DFT results

HSE run on Ti2Fe2Rh2GaAl in #115 finished: elastic stiffness constant C44 = 156.6 GPa, VRH Poisson's ratio = 0.225, polycrystalline longitudinal sound velocity = 7.084 km s⁻¹, polycrystalline transverse sound velocity = 4.221 km s⁻¹, Debye temperature derived from elastic moduli = 592.6 K
GGA-PBEsol run on ordered TiGa0.5Al1.5 in #166 finished: elastic stiffness constant C44 = 95.87 GPa, VRH Poisson's ratio = 0.180, polycrystalline longitudinal sound velocity = 7.487 km s⁻¹, polycrystalline transverse sound velocity = 4.675 km s⁻¹, Debye temperature derived from elastic moduli = 615.4 K
PET-OMat-S (machine-learned potential) run on Ni4BSi in #123 finished: elastic stiffness constant C44 = 40.22 GPa, VRH Poisson's ratio = 0.357, polycrystalline longitudinal sound velocity = 6.303 km s⁻¹, polycrystalline transverse sound velocity = 2.972 km s⁻¹, Debye temperature derived from elastic moduli = 448.7 K
PET-OMat-S (machine-learned potential) run on Co4NiPd3 in #166 finished: elastic stiffness constant C44 = 71.79 GPa, VRH Poisson's ratio = 0.296, polycrystalline longitudinal sound velocity = 5.309 km s⁻¹, polycrystalline transverse sound velocity = 2.860 km s⁻¹, Debye temperature derived from elastic moduli = 406.9 K
MACE-MPA-0 (machine-learned potential) run on LaEuNi2O6 in P4/mmm finished: elastic stiffness constant C44 = 91.22 GPa, VRH Poisson's ratio = 0.262, polycrystalline longitudinal sound velocity = 6.175 km s⁻¹, polycrystalline transverse sound velocity = 3.507 km s⁻¹, Debye temperature derived from elastic moduli = 514.5 K
PET-OMAD-S (machine-learned potential) run on MgHfPtZn in #131 finished: elastic stiffness constant C44 = 74.88 GPa, VRH Poisson's ratio = 0.330, polycrystalline longitudinal sound velocity = 4.119 km s⁻¹, polycrystalline transverse sound velocity = 2.074 km s⁻¹, Debye temperature derived from elastic moduli = 270.8 K
MACE-MPA-0+D3(BJ) (machine-learned potential) run on AgReO4 in #110 finished: elastic stiffness constant C44 = 6.73 GPa, VRH Poisson's ratio = 0.380, polycrystalline longitudinal sound velocity = 2.781 km s⁻¹, polycrystalline transverse sound velocity = 1.224 km s⁻¹, Debye temperature derived from elastic moduli = 157.8 K
MACE-MPA-0 (machine-learned potential) run on CuInSnTe4 in #82 finished: elastic stiffness constant C44 = 17.74 GPa, VRH Poisson's ratio = 0.279, polycrystalline longitudinal sound velocity = 2.761 km s⁻¹, polycrystalline transverse sound velocity = 1.529 km s⁻¹, Debye temperature derived from elastic moduli = 156.7 K